CdUO4 (cadmium uranate) in No. 166 was studied in HSE06, where its computed E_g (direct) equals 3.78 eV.
Ba5Zn6 in Cmmm was studied in r2SCAN+rVV10, where its average volume per atom equals 32.3 A^3/atom.
Within r2SCAN, Hf4C3N in No. 166 is found to have a bulk modulus B_0 of 252 GPa.
Within PBE0, Al2SnO5 in Cmcm is found to have a computed band gap of 5.94 eV.
Within r2SCAN+rVV10, AgZnInTe3 in No. 8 is found to have a formation energy per atom of -0.38 eV/atom.
Within r2SCAN, Hf2TaC3 in No. 12 is found to have a mass density of 13.28 g/cm^3, an energy relative to competing phases of -2 meV/atom, a crystal binding energy relative to isolated atoms of 8.25 eV/atom and a N(E_F) of 0.21 per eV per atom.
NiMnP2O7 in No. 5 was studied in HSE06, where its largest site-resolved magnetic moment equals 4.24 μ_B, its magnetic polarization J equals 0.00 T and its ferromagnetic stabilization energy relative to the lowest competing magnetic order equals -2 meV per magnetic atom.
Within r2SCAN+rVV10, Sc6O in No. 162 is found to have a largest site-resolved magnetic moment of 0.18 μ_B, a magnetic polarization J of 0.00 T, a magnitude of the spin polarisation of the Fermi-level density of states of 0.00 % and a ferromagnetic stabilization energy relative to the lowest competing magnetic order of -5 meV per magnetic atom.